Simulation summary

According to r2SCAN+rVV10 shifted to the HSE06 gap, C6H16Cu2F4N2O6P2 [P21/c] has a direct absorption edge (α = 1 μm⁻¹) of 4.99 eV, a calculated absorption threshold measured from the band-gap energy of 0.38 eV, a direct absorption edge (α = 10 μm⁻¹) of 5.69 eV, a direct optical absorption coefficient α at λ = 589 nm of 0.00 per μm and a photovoltaic efficiency limit of a 0.5 μm film from direct optical transitions of 0.0 %.
At the r2SCAN shifted to the HSE06 gap level, Ag$_2$Zr(PO$_4$)$_2$ [P$\bar{3}$] shows a direct absorption edge (α = 1 μm⁻¹) of 5.25 eV, a calculated absorption threshold measured from the band-gap energy of 0.48 eV, a direct absorption edge (α = 10 μm⁻¹) of 5.60 eV, a direct optical absorption coefficient α at λ = 589 nm of 0.00 per μm and a photovoltaic efficiency limit of a 0.5 μm film from direct optical transitions of 0.0 %.
At the r2SCAN shifted to the HSE06 gap level, Cs$_2$NaIrF$_6$ [R$\bar{3}$m] shows a direct absorption edge (α = 1 μm⁻¹) of 4.87 eV, a calculated absorption threshold measured from the band-gap energy of 0.12 eV, a direct absorption edge (α = 10 μm⁻¹) of 8.70 eV, a direct optical absorption coefficient α at λ = 589 nm of 0.00 per μm and a photovoltaic efficiency limit of a 0.5 μm film from direct optical transitions of 0.0 %.
At the r2SCAN shifted to the HSE06 gap level, LiNpO$_2$(AsO$_4$) [P$\bar{1}$] shows a direct absorption edge (α = 1 μm⁻¹) of 5.07 eV, a calculated absorption threshold measured from the band-gap energy of 1.27 eV, a direct absorption edge (α = 10 μm⁻¹) of 5.46 eV, a direct optical absorption coefficient α at λ = 589 nm of 0.00 per μm and a photovoltaic efficiency limit of a 0.5 μm film from direct optical transitions of 0.0 %.
At the r2SCAN shifted to the HSE06 gap level, copper(II) hexafluorozirconate [I4/mmm] shows a direct absorption edge (α = 1 μm⁻¹) of 4.62 eV, a calculated absorption threshold measured from the band-gap energy of 0.20 eV, a direct absorption edge (α = 10 μm⁻¹) of 9.50 eV, a direct optical absorption coefficient α at λ = 589 nm of 0.00 per μm and a photovoltaic efficiency limit of a 0.5 μm film from direct optical transitions of 0.0 %.
At the r2SCAN shifted to the HSE06 gap level, Cu$_2$Al$_2$SeS$_3$ [C2] shows a direct absorption edge (α = 1 μm⁻¹) of 3.08 eV, a calculated absorption threshold measured from the band-gap energy of 0.22 eV, a direct absorption edge (α = 10 μm⁻¹) of 4.04 eV, a direct optical absorption coefficient α at λ = 589 nm of 0.00 per μm and a photovoltaic efficiency limit of a 0.5 μm film from direct optical transitions of 4.2 %.
At the r2SCAN+rVV10 shifted to the HSE06 gap level, C$_7$H$_9$BO$_3$ [P2$_1$/c] shows a direct absorption edge (α = 1 μm⁻¹) of 4.62 eV, a calculated absorption threshold measured from the band-gap energy of 0.00 eV, a direct absorption edge (α = 10 μm⁻¹) of 4.65 eV, a direct optical absorption coefficient α at λ = 589 nm of 0.00 per μm and a photovoltaic efficiency limit of a 0.5 μm film from direct optical transitions of 0.0 %.
At the r2SCAN+rVV10 shifted to the HSE06 gap level, SiSCl [P$\bar{1}$] shows a direct absorption edge (α = 1 μm⁻¹) of 4.35 eV, a calculated absorption threshold measured from the band-gap energy of 0.96 eV, a direct absorption edge (α = 10 μm⁻¹) of 5.21 eV, a direct optical absorption coefficient α at λ = 589 nm of 0.00 per μm and a photovoltaic efficiency limit of a 0.5 μm film from direct optical transitions of 0.0 %.
At the r2SCAN shifted to the HSE06 gap level, LiNdBe$_2$H$_8$ [P$\bar{3}$] (remark: 4f levels left out) shows a direct absorption edge (α = 1 μm⁻¹) of 4.06 eV, a calculated absorption threshold measured from the band-gap energy of 0.11 eV, a direct absorption edge (α = 10 μm⁻¹) of 4.31 eV, a direct optical absorption coefficient α at λ = 589 nm of 0.00 per μm and a photovoltaic efficiency limit of a 0.5 μm film from direct optical transitions of 0.0 %.
At the r2SCAN shifted to the HSE06 gap level, Sr$_2$Ti$_7$O$_{16}$ [R$\bar{3}$] shows a direct absorption edge (α = 1 μm⁻¹) of 4.29 eV, a calculated absorption threshold measured from the band-gap energy of 0.13 eV, a direct absorption edge (α = 10 μm⁻¹) of 4.46 eV, a direct optical absorption coefficient α at λ = 589 nm of 0.00 per μm and a photovoltaic efficiency limit of a 0.5 μm film from direct optical transitions of 0.0 %.
At the r2SCAN shifted to the HSE06 gap level, glaserite-type K$_3$YV$_2$O$_8$ shows a direct absorption edge (α = 1 μm⁻¹) of 5.10 eV, a calculated absorption threshold measured from the band-gap energy of 0.12 eV, a direct absorption edge (α = 10 μm⁻¹) of 5.40 eV, a direct optical absorption coefficient α at λ = 589 nm of 0.00 per μm and a photovoltaic efficiency limit of a 0.5 μm film from direct optical transitions of 0.0 %.
At the r2SCAN+U shifted to the HSE06 gap level, FeB2O4 [P-1] shows a direct absorption edge (α = 1 μm⁻¹) of 4.01 eV, a calculated absorption threshold measured from the band-gap energy of 0.02 eV, a direct absorption edge (α = 10 μm⁻¹) of 6.23 eV, a direct optical absorption coefficient α at λ = 589 nm of 0.00 per μm and a photovoltaic efficiency limit of a 0.5 μm film from direct optical transitions of 0.0 %.
According to r2SCAN+rVV10 shifted to the HSE06 gap, Rb2InBr3 [C2/c] has a direct absorption edge (α = 1 μm⁻¹) of 3.79 eV, a calculated absorption threshold measured from the band-gap energy of 0.10 eV, a direct absorption edge (α = 10 μm⁻¹) of 3.89 eV, a direct optical absorption coefficient α at λ = 589 nm of 0.00 per μm and a photovoltaic efficiency limit of a 0.5 μm film from direct optical transitions of 0.3 %.
At the r2SCAN+rVV10 shifted to the HSE06 gap level, C$_{10}$H$_8$BrNO$_2$ [P$\bar{1}$] shows a direct absorption edge (α = 1 μm⁻¹) of 3.98 eV, a calculated absorption threshold measured from the band-gap energy of 0.20 eV, a direct absorption edge (α = 10 μm⁻¹) of 4.16 eV, a direct optical absorption coefficient α at λ = 589 nm of 0.00 per μm and a photovoltaic efficiency limit of a 0.5 μm film from direct optical transitions of 0.1 %.
According to r2SCAN+rVV10 shifted to the HSE06 gap, C2H2F3NO [P212121] has a direct absorption edge (α = 1 μm⁻¹) of 7.05 eV, a calculated absorption threshold measured from the band-gap energy of 0.28 eV, a direct absorption edge (α = 10 μm⁻¹) of 7.37 eV, a direct optical absorption coefficient α at λ = 589 nm of 0.00 per μm and a photovoltaic efficiency limit of a 0.5 μm film from direct optical transitions of 0.0 %.
According to r2SCAN shifted to the HSE06 gap, Na$_3$ErV$_2$O$_8$ [P2$_1$/c] (remark: 4f levels left out) has a direct absorption edge (α = 1 μm⁻¹) of 5.35 eV, a calculated absorption threshold measured from the band-gap energy of 0.08 eV, a direct absorption edge (α = 10 μm⁻¹) of 5.45 eV, a direct optical absorption coefficient α at λ = 589 nm of 0.00 per μm and a photovoltaic efficiency limit of a 0.5 μm film from direct optical transitions of 0.0 %.
According to r2SCAN shifted to the HSE06 gap, Ce$_2$O(AsO$_4$)$_2$ [Cmce] has a direct absorption edge (α = 1 μm⁻¹) of 3.89 eV, a calculated absorption threshold measured from the band-gap energy of 0.08 eV, a direct absorption edge (α = 10 μm⁻¹) of 3.99 eV, a direct optical absorption coefficient α at λ = 589 nm of 0.00 per μm and a photovoltaic efficiency limit of a 0.5 μm film from direct optical transitions of 0.1 %.
According to r2SCAN shifted to the HSE06 gap, Rb$_2$LiAsO$_4$ [Cmc2$_1$] has a direct absorption edge (α = 1 μm⁻¹) of 6.39 eV, a calculated absorption threshold measured from the band-gap energy of 0.71 eV, a direct absorption edge (α = 10 μm⁻¹) of 6.90 eV, a direct optical absorption coefficient α at λ = 589 nm of 0.00 per μm and a photovoltaic efficiency limit of a 0.5 μm film from direct optical transitions of 0.0 %.
According to r2SCAN shifted to the HSE06 gap, Na$_4$Cu(P$_3$O$_9$)$_2$·4H$_2$O [P$\bar{1}$] has a direct absorption edge (α = 1 μm⁻¹) of 6.22 eV, a calculated absorption threshold measured from the band-gap energy of 1.42 eV, a direct absorption edge (α = 10 μm⁻¹) of 7.43 eV, a direct optical absorption coefficient α at λ = 589 nm of 0.00 per μm and a photovoltaic efficiency limit of a 0.5 μm film from direct optical transitions of 0.0 %.
At the r2SCAN+rVV10 shifted to the HSE06 gap level, C$_{16}$H$_{12}$CuN$_8$ [C2/c] shows a direct absorption edge (α = 1 μm⁻¹) of 4.42 eV, a calculated absorption threshold measured from the band-gap energy of 0.49 eV, a direct absorption edge (α = 10 μm⁻¹) of 4.52 eV, a direct optical absorption coefficient α at λ = 589 nm of 0.00 per μm and a photovoltaic efficiency limit of a 0.5 μm film from direct optical transitions of 0.0 %.
At the r2SCAN shifted to the HSE06 gap + spin-orbit coupling level, BaTeF$_6$ [C2/m] shows a direct absorption edge (α = 1 μm⁻¹) of 5.22 eV, a calculated absorption threshold measured from the band-gap energy of 0.00 eV, a direct absorption edge (α = 10 μm⁻¹) of 5.29 eV, a direct optical absorption coefficient α at λ = 589 nm of 0.00 per μm and a photovoltaic efficiency limit of a 0.5 μm film from direct optical transitions of 0.0 %.
According to r2SCAN shifted to the HSE06 gap, K$_2$PbP$_4$O$_{12}$ [I$\bar{4}$] has a direct absorption edge (α = 1 μm⁻¹) of 6.82 eV, a calculated absorption threshold measured from the band-gap energy of 0.17 eV, a direct absorption edge (α = 10 μm⁻¹) of 6.83 eV, a direct optical absorption coefficient α at λ = 589 nm of 0.00 per μm and a photovoltaic efficiency limit of a 0.5 μm film from direct optical transitions of 0.0 %.
According to r2SCAN+rVV10 shifted to the HSE06 gap, Na$_2$TlNbS$_4$ [Fmm2] has a direct absorption edge (α = 1 μm⁻¹) of 2.76 eV, a calculated absorption threshold measured from the band-gap energy of 0.09 eV, a direct absorption edge (α = 10 μm⁻¹) of 2.83 eV, a direct optical absorption coefficient α at λ = 589 nm of 0.00 per μm and a photovoltaic efficiency limit of a 0.5 μm film from direct optical transitions of 7.4 %.
According to r2SCAN shifted to the HSE06 gap, YScNpO$_6$ [P$\bar{3}$1c] has a direct absorption edge (α = 1 μm⁻¹) of 3.92 eV, a calculated absorption threshold measured from the band-gap energy of 0.06 eV, a direct absorption edge (α = 10 μm⁻¹) of 4.85 eV, a direct optical absorption coefficient α at λ = 589 nm of 0.00 per μm and a photovoltaic efficiency limit of a 0.5 μm film from direct optical transitions of 0.1 %.
At the r2SCAN+rVV10 shifted to the HSE06 gap level, C17H14ClFN2O [P-1] shows a direct absorption edge (α = 1 μm⁻¹) of 3.71 eV, a calculated absorption threshold measured from the band-gap energy of 0.03 eV, a direct absorption edge (α = 10 μm⁻¹) of 3.71 eV, a direct optical absorption coefficient α at λ = 589 nm of 0.00 per μm and a photovoltaic efficiency limit of a 0.5 μm film from direct optical transitions of 0.5 %.
At the r2SCAN shifted to the HSE06 gap level, KZrVO$_5$ [C2/c] shows a direct absorption edge (α = 1 μm⁻¹) of 4.42 eV, a calculated absorption threshold measured from the band-gap energy of 0.42 eV, a direct absorption edge (α = 10 μm⁻¹) of 4.75 eV, a direct optical absorption coefficient α at λ = 589 nm of 0.00 per μm and a photovoltaic efficiency limit of a 0.5 μm film from direct optical transitions of 0.0 %.
According to r2SCAN shifted to the HSE06 gap, Cs$_2$ReO$_2$F$_4$ [C2/m] has a direct absorption edge (α = 1 μm⁻¹) of 4.01 eV, a calculated absorption threshold measured from the band-gap energy of 0.68 eV, a direct absorption edge (α = 10 μm⁻¹) of 5.78 eV, a direct optical absorption coefficient α at λ = 589 nm of 0.00 per μm and a photovoltaic efficiency limit of a 0.5 μm film from direct optical transitions of 0.0 %.
At the r2SCAN+rVV10 shifted to the HSE06 gap level, Cs$_4$H$_2$ClF [Imma] shows a direct absorption edge (α = 1 μm⁻¹) of 4.34 eV, a calculated absorption threshold measured from the band-gap energy of 0.10 eV, a direct absorption edge (α = 10 μm⁻¹) of 4.63 eV, a direct optical absorption coefficient α at λ = 589 nm of 0.00 per μm and a photovoltaic efficiency limit of a 0.5 μm film from direct optical transitions of 0.0 %.
At the r2SCAN+rVV10 shifted to the HSE06 gap level, Na$_3$TbAc$_2$S$_6$ [C2/m] (remark: 4f levels left out) shows a direct absorption edge (α = 1 μm⁻¹) of 3.85 eV, a calculated absorption threshold measured from the band-gap energy of 0.45 eV, a direct absorption edge (α = 10 μm⁻¹) of 3.96 eV, a direct optical absorption coefficient α at λ = 589 nm of 0.00 per μm and a photovoltaic efficiency limit of a 0.5 μm film from direct optical transitions of 0.2 %.
According to r2SCAN shifted to the HSE06 gap, Ca$_2$TaN$_3$ [Cmc2$_1$] has a direct absorption edge (α = 1 μm⁻¹) of 4.24 eV, a calculated absorption threshold measured from the band-gap energy of 0.20 eV, a direct absorption edge (α = 10 μm⁻¹) of 4.45 eV, a direct optical absorption coefficient α at λ = 589 nm of 0.00 per μm and a photovoltaic efficiency limit of a 0.5 μm film from direct optical transitions of 0.0 %.
According to r2SCAN+rVV10 shifted to the HSE06 gap, C12H14Cl2N2Zn [C2/c] has a direct absorption edge (α = 1 μm⁻¹) of 5.07 eV, a calculated absorption threshold measured from the band-gap energy of 0.17 eV, a direct absorption edge (α = 10 μm⁻¹) of 5.12 eV, a direct optical absorption coefficient α at λ = 589 nm of 0.00 per μm and a photovoltaic efficiency limit of a 0.5 μm film from direct optical transitions of 0.0 %.
At the r2SCAN shifted to the HSE06 gap level, Li$_3$Ge$_2$Cl$_7$ [Cmc2$_1$] shows a direct absorption edge (α = 1 μm⁻¹) of 4.48 eV, a calculated absorption threshold measured from the band-gap energy of 0.12 eV, a direct absorption edge (α = 10 μm⁻¹) of 4.63 eV, a direct optical absorption coefficient α at λ = 589 nm of 0.00 per μm and a photovoltaic efficiency limit of a 0.5 μm film from direct optical transitions of 0.0 %.